First-principles data

free pair of neutral germanium and rubidium atoms, lowest-energy state found, with respect to the isolated atoms
functional: scalar-relativistic MP2
remark: not checked against measurements
potential energy of interaction with the atoms 0.4 Å apart: 3608.6 eV
potential energy of interaction with the atoms 0.45 Å apart: 2573.7 eV
potential energy of interaction with the atoms 0.5 Å apart: 1887.5 eV
potential energy of interaction with the atoms 0.6 Å apart: 1074.4 eV
potential energy of interaction with the atoms 0.7 Å apart: 595.7 eV
potential energy of interaction with the atoms 0.8 Å apart: 352.0 eV

a free-standing (101) film of 8 cation layers cut from polar orthorhombic (Pca21) HfO2, polar axis c, at -1.5% biaxial strain, bare, faces named by its polarization as cut
functional: one-shot HSE06 on r2SCAN+rVV10 orbitals and geometries
remark: not checked against measurements; the film left that phase as it relaxed, and what it became depends on the search; the k-mesh can miss a band edge
ionisation potential at the positive polar surface: 7.68 eV
VBM depth below the vacuum level of the negative polar face: 7.68 eV
EA (positive polar face): 2.07 eV
electron affinity χ of the negatively poled surface: 2.07 eV
computed electronic band gap (counting any surface states): 5.6 eV

free pair of neutral strontium and technetium atoms, b = 0 trajectory on the lowest electronic state found, as a function of relative translational energy
functional: scalar-relativistic PBE0
remark: not checked against measurements
r$_{min}$(E = 1 eV): 1.974 Å
r$_{min}$(E = 3 eV): 1.829 Å
r$_{min}$(E = 10 eV): 1.616 Å
r$_{min}$(E = 30 eV): 1.400 Å
r$_{min}$(E = 100 eV): 1.140 Å
r$_{min}$(E = 300 eV): 0.906 Å

an isolated pair of neutral Nb and Tl atoms, lowest electronic state found, spin-unrestricted
functional: scalar-relativistic MP2
remark: unlike r2SCAN's
net number of unpaired spins at a separation of 1 Å: 0.00

amorphous Si$_3$N$_4$ with surface densities of 4.3 NH$_2$ and 4.3 NH per nm², reaction N-H* + HfCp(NMe2)3 → N-Hf(C5H5)(NMe2)2* + HNMe2 (HfCp(NMe2)3 = (cyclopentadienyl)tris(dimethylamido)hafnium) at a full inhibitor layer of butylamine (bound by BuNH2 → C4H11N*; 1.7 per nm²), 1.16 nm² surface unit cell
functional: rev-vdW-DF2//r2SCAN+rVV10
remark: not checked against measurements; its edge-sharing tetrahedra may be unusually reactive; one patch of a glass that a learned potential made; the separated products may be too high; the slab has a lower form
reaction energy from the separated reactants to the separated products: -0.47 eV

wurtzite CdS (P63mc), La on Cd's site
functional: r2SCAN+rVV10 with HSE06 band edges
remark: this method missed its lab check
max. stable charge state q: 1 e
lower end of the stable charge-state range: 0.00 e

cubic indium arsenide (InAs) (F$\bar{4}$3m), positive Frank partial dislocation, Burgers vector b = 1/3⟨111⟩, dislocation line ∥ ⟨110⟩, stacking fault plane (111), most stable core found, periodic dipole array, core–core distance 22 Å
functional: LAK on r2SCAN geometries
remark: the same calculation in HSE06 missed its lab check; the cell has little or no gap, so it may not be converged; bands overlap or are partly filled
topmost filled level over both cores, measured from the top of the bulk valence band, at a bulk gap of 0.26 eV: 0.46 eV
E$_{LUMO}$ − E$_{VBM}$(bulk), lowest over both cores (bulk E$_g$ = 0.26 eV): 0.52 eV

Cu(111) (clean surface), reaction Hf(NMe2)4 → Hf(NMe2)3* + NMe2* (Hf(NMe2)4 = tetrakis(dimethylamido)hafnium) at a full inhibitor layer of diethyl sulfide (bound by Et2S → C4H9S* + ½ H2; 2.7 per nm²), less one molecule per cell,, 1.48 nm² surface unit cell
functional: rev-vdW-DF2//r2SCAN+rVV10
remark: not checked against measurements; the inhibitors move aside, over an unknown barrier
ΔE$_r$ for forming the adsorbed products from the non-interacting reactants: 0.24 eV

tetragonal ClGa$_4$La$_3$ (I4/mcm), crystal structure from r2SCAN
functional: PBEsol + Boltzmann transport with a constant relaxation time
remark: the same calculation in r2SCAN missed its lab check on Hall coefficients for a constant mean free path; the mean Hall coefficient's sign depends on the scattering that is assumed
normal Hall coefficient at 295 K (low field along a, negative for n-type conduction): -0.739 ×10⁻¹⁰ m³/C
low-field ordinary Hall coefficient R$_H$ at 295 K for B ∥ c: 16.7 ×10⁻¹⁰ m³/C
ordinary Hall coefficient R$_0$ in the weak-field limit at 295 K, averaged over directions (negative for electron-like carriers): 5.07 ×10⁻¹⁰ m³/C

the aqueous cleavage of the In-N bond of [In(OH)3-NH2]⁻ (a cluster model of InN in an alkali) by acid hydrolysis with H3O⁺, 3 further explicit waters, etchant at 1 mol/L, hydrolysis
functional: ωB97M-V/SMD//B3LYP-D4
remark: this method missed its lab check; the change with temperature is unreliable; the metal has fewer neighbors than in many solids, so may react far more easily than its film; the metal may hold too few waters; ωB97M-V's barriers on metals are below measured ones
Gibbs energy of activation at 80 °C taken as the largest increase from the reactants or any preceding minimum: 45.1 kJ mol⁻¹
log10 k (Eyring, per bond, k in s⁻¹, 80 °C, 1 M etchant): 6.2
Gibbs energy of activation at 160 °C taken as the largest increase from the reactants or any preceding minimum: 45.3 kJ mol⁻¹
log10 k (Eyring, per bond, k in s⁻¹, 160 °C, 1 M etchant): 7.5

amorphous indium gallium oxide with an atomic In:Ga ratio of 3:1, O atom (bonded to 3 In and 1 Ga; 3.25 Å from the defect) at interstitial H (charge +1; as a hydroxyl; nearest metals In at 2.4 Å, Ga at 2.6 Å, In at 2.7 Å, In at 2.9 Å and Ga at 3.2 Å)
functional: HSE06 on r2SCAN geometries
remark: such values missed their lab check; a learned potential made the glass
¹⁷O quadrupolar coupling constant C_Q: -1.94 MHz

beta-gallium oxide, N$_{O}$ defect, O sublattice position coordinated by 3 Ga atoms, mean separation 1.91 Å, total spin magnetization 1 μB (charge state +4), 0 μB (charge state +3)
functional: DFT-HSE06
remark: it has rearranged away from the named sites; the same atoms are lower as another defect; one charge is never the lowest (negative U); the spin is unsure; the host also self-traps holes; such energies were too low in their lab check
vertical photoionization energy for hole emission from charge state +4: 2.77 eV

amorphous InGaZnO_x (In/Ga/Zn molar ratio 1/3/2), Zn atom (bonded to 4 O; 3.52 Å from the defect) at an O vacancy holding one H (charge +1; as H on metal; the missing O was bonded to 3 Ga; nearest metals Ga at 1.7 Å, Ga at 1.9 Å, Ga at 2.0 Å, Zn at 3.5 Å and Zn at 3.5 Å)
functional: DFT-r2SCAN
remark: not checked against measurements; a learned potential made the glass; without the cell's charged background, about 0.2 eV higher per unit of positive charge; with the core hole its sign may differ
Zn 1s XPS binding energy shift (initial-state approximation) referenced to the mean of all Zn sites in the defect-free film: -0.06 eV
initial-state Zn 1s core-level shift (CLS) from the same atom's binding energy in the pristine structure: -0.12 eV

diamond cubic Si (Fd-3m), interstitial C, charge -1, Cs symmetry, local vibrational mode: the 2nd highest of 2
functional: RPBE at r2SCAN's lattice
harmonic frequency calculated in the 64-atom host supercell with one k-point: 816 1/cm

amorphous InGaZnO_x (In/Ga/Zn molar ratio 1/1/2), O atom (bonded to 3 In and 1 Ga at 1.85 to 2.37 Å), undefected host, quenched structure no. 3
functional: r2SCAN with semicore states
remark: such values missed their lab check; a learned potential made the glass
¹⁷O quadrupolar coupling constant C_Q: -3.27 MHz

reaction Ru(dmbd)(CO)3(g) + 6 HCOOH(g) → Ru(s) + 15 CO(g) + 11 H2(g), dmbd: 2,3-dimethylbutadiene
functional: ωB97M(2) with measured sublimation enthalpies
remark: the same calculation in ωB97M-V missed its lab check
change in enthalpy on reaction, ΔH, at 298 K: 11.82 eV

dissociation of adsorbed AlF$_3$ into adsorbed AlF$_2$ and F on the Al/Ni-terminated NiAl(110) surface
functional: harmonic transition-state theory on rev-vdW-DF2
remark: this method missed its lab check on barriers; no saddle was found on the path
200 °C forward rate constant, log10(k/s⁻¹): 6.7
300 °C forward rate constant, log10(k/s⁻¹): 8.1
400 °C forward rate constant, log10(k/s⁻¹): 9.0
log10 of the backward rate constant in site⁻¹ s⁻¹ at 300 °C and unit coverages: 13.1
log10 of the reaction probability per gas-surface collision at 300 °C: 0.0

the gas-phase dissociative electron attachment e⁻ + GaMe2(NEtMe) → GaMe2⁻ + NEtMe
functional: B2GP-PLYP-D3(BJ)//ωB97X-D3(BJ)
remark: not checked against measurements
thermochemical threshold E$_{th}$(0 K): 2.53 eV

W(110) (clean surface), reaction [C3H8N]* + HfCl4 → Cl* + [C3H8N]HfCl3* at a full inhibitor layer of trimethylamine (bound by NMe3 → C3H8N* + ½ H2; 3.4 per nm²), 1.48 nm² surface unit cell, gas-phase pressure of 10 Pa
functional: transition-state theory on optB88-vdW//r2SCAN+rVV10
remark: not checked against measurements; includes a rearrangement of the surface; the top may be a constrained point on the way into the layer; with estimated vibrations
log10 of the rate constant from the adsorbed state in s⁻¹ at 250 °C: 7.3

gaseous PbF
functional: PBE0-D3(BJ)
remark: spin-orbit coupling is treated only roughly
permanent dipole moment: 3.49 D
energy of the highest-lying occupied molecular orbital: -4.76 eV
computed HOMO–LUMO gap: 1.79 eV
vibrational zero-point energy: 3.1 kJ mol⁻¹
molar entropy under standard conditions of pressure, 298 K: 250 J/(mol K)
harmonic vibrational frequency of the most intense IR band: 519 1/cm

the gas-phase dissociative ionization e⁻ + Zr(OMe)4(NH3) → Zr(OMe)4⁺ + NH3 + 2 e⁻
functional: PBE0-D3(BJ)//ωB97X-D3(BJ)
remark: not checked against measurements
thermochemical threshold E$_{th}$(0 K): 9.32 eV

alpha-quartz silica, C$_{Si}$–C$_{O}$ center, charge +1, C1 symmetry, local vibrational mode: the 2nd highest of 3, shared by the defect's C and C
functional: DFT-r2SCAN
remark: its lab check passed, but had no case like this
harmonic frequency: 1470 1/cm
ω$_{harm}$ (both defect ¹²C → ¹³C): 1433 1/cm

hexafluoroacetylacetone (enol) adsorbed on bare cubic TaN(100), distorted, coverage 0.65 per nm², intact
functional: r2SCAN+rVV10
remark: the thin slab distorts; the surface is metastable, as it has a lower form
surface deformation energy: 0.69 eV
deformation energy of the adsorbate: 2.80 eV
interaction energy between the deformed adsorbate and the deformed surface: -7.77 eV
E$_{ads}$,nl (nonlocal dispersion part of the adsorption energy): -0.80 eV

Si(001) with an overlayer of Si$_3$N$_4$, Si atom (bonded to 1 N at 1.87 Å and 3 Si at 2.35 to 2.43 Å; 1.9 Å from the defect's centre; 2.3 Å into the Si from the interface) at an N dangling bond (backed by two Si) (charge +1; 0.7 Å into the Si from the interface) in a stack
functional: DFT-HSE06
remark: one small model of the interface
ground-state IAO charge of Si: 0.32 e

amorphous Al$_2$O$_3$ with 7.2×10¹⁴ OH/cm², reaction Mo(CO)6 → Mo(CO)5* + CO at a full inhibitor layer of butyl(dimethylamino)dimethylsilane (bound by SiMe2(nBu)(NMe2) + H* → SiC6H15* + C2H7N; 2.7 per nm²), less one molecule per cell,, 1.11 nm² surface unit cell, gas-phase pressure of 10 Pa
functional: transition-state theory on ωB97M-V//r2SCAN+rVV10
remark: not checked against measurements; one patch of a glass that a learned potential made; the reference layer relaxed to a lower form; the slab has a lower form; with estimated vibrations
base-10 logarithm of the per-site net rate in s⁻¹ at 150 °C, assuming no competing reactions: -14.6
base-10 logarithm of the per-site net rate in s⁻¹ at 250 °C, assuming no competing reactions: -11.9
base-10 logarithm of the per-site net rate in s⁻¹ at 350 °C, assuming no competing reactions: -10.0

isolated slab with 6 metal-atom layers built from bulk ferroelectric Pca21 Hf$_{0.5}$Zr$_{0.5}$O$_2$ in the (101) orientation, P$_s$ along c, interleaved Hf and Zr atomic layers, each surface carrying 3 H$_2$O and the positive one donating 1 H⁺ to the negative one, counts per 37 Å² cell
functional: r2SCAN+rVV10
remark: not checked against measurements
mean Bader charge of the cations in cation layer 1 from the face the polarization points toward: 2.67 e
mean Bader charge of the cations in cation layer 2 from the face the polarization points toward: 2.68 e
mean Bader charge of the cations in cation layer 3 from the face the polarization points toward: 2.67 e
mean Bader charge of the cations in cation layer 4 from the face the polarization points toward: 2.67 e
mean Bader charge of the cations in cation layer 5 from the face the polarization points toward: 2.68 e
mean Bader charge of the cations in cation layer 6 from the face the polarization points toward: 2.67 e

the reaction ScCl3* → ScCl2* + Cl* on Al/Sc-terminated Al3Sc(111) precovered with 16.4 Al per nm², 1.16 nm² cell
functional: harmonic transition-state theory on optB88-vdW//rev-vdW-DF2
remark: the same calculation in rev-vdW-DF2 missed its lab check on clean surfaces' barriers; the barrier may be too high, as the path starts above the reactants' lowest state; the surface itself rearranges; the layer rearranges into a lower form than its reference; may be too fast, as any rise to the separated fragments isn't counted
log10 of the reaction probability per gas-surface collision at 300 °C: 0.0

free pair of neutral strontium and rhodium atoms, b = 0 trajectory on the lowest electronic state found, as a function of relative translational energy
functional: scalar-relativistic MP2
remark: not checked against measurements; less sure, as one determinant describes the pair poorly; far from CCSD(T), as second order isn't enough
r$_{min}$(E = 1 eV): 1.731 Å
r$_{min}$(E = 3 eV): 1.665 Å

the gas-phase reaction TaF4(OtBu) → TaF4(OH) + Me2C=CH2
functional: ωB97M-V//PBE0-D3(BJ)
remark: not checked against measurements
one-step enthalpic barrier at 298 K: 145.9 kJ mol⁻¹
Gibbs activation energy of the one-step reaction at 298 K and 1 bar: 141 kJ mol⁻¹
Gibbs activation energy of the one-step reaction at 500 K and 1 bar: 137 kJ mol⁻¹
Gibbs activation energy of the one-step reaction at 700 K and 1 bar: 134 kJ mol⁻¹

S substituting for Si at the Σ11 (113)[1-10] symmetric tilt grain boundary in fluorite NiSi2, substituting for Si 3.1 Å from the boundary plane, one solute atom per 0.72 nm²
functional: DFT-r2SCAN
remark: not checked against measurements
ΔE$_{seg}$ from a substitutional site in bulk NiSi$_2$ (negative = attractive): -0.50 eV

amorphous InGaZnO_x (In/Ga/Zn molar ratio 5/1/6), In atom (with a share of the trapped electrons; neighbours O at 2.07, 2.11 and 2.14 Å; H at 2.40 Å; nearest metal In at 2.79 Å; 2.09 Å from the defect) at an O vacancy holding one H (charge -1; as H on metal; the missing O was bonded to 2 In and 2 Zn; nearest metals Zn at 2.0 Å, Zn at 2.1 Å, In at 2.1 Å, In at 2.3 Å and In at 3.7 Å)
functional: DFT-r2SCAN
remark: not checked against measurements; a learned potential made the glass; metals trap two of the electrons, and in HSE06 such forms are almost never as stable as charge +1; includes a lasting rearrangement of the glass; without the cell's charged background, about 0.2 eV higher per unit of positive charge; with the core hole its sign may differ
In 1s XPS binding energy shift (initial-state approximation) referenced to the mean of all In sites in the defect-free film: 0.29 eV
initial-state In 1s core-level shift (CLS) from the same atom's binding energy in the pristine structure: 0.71 eV

wurtzite gallium nitride, V$_{Ga}$–Mn$_{Ga}$ center, spin-polarized, total moment 3 μB at charge state -2 and 4 μB at charge state -3
functional: DFT-r2SCAN
remark: such values missed their lab check
0 K emission peak width (FWHM) for capture of a VBM hole by the -3 charge state: 0.34 eV